polar orthorhombic Hf₀.₅Zr₀.₅O₂(111) thin film (space group Pca2_1) with platinum (111) top and bottom electrodes shorted together, 6 cation planes thick, ordered alloy, fcc Pt strained to fit the film, abrupt single-domain model, polarization counted from cubic fluorite, with 1 O removed for each outermost cation at its top interface, at the top electrode; PBEsol on r2SCAN+rVV10 geometries (remark: the same calculation in r2SCAN+rVV10 missed its lab check; an electrode reconstructed; includes any change in the interface's bonding); electron barrier with polarization pointing away from the electrode minus that with it pointing toward the electrode: 0.38 eV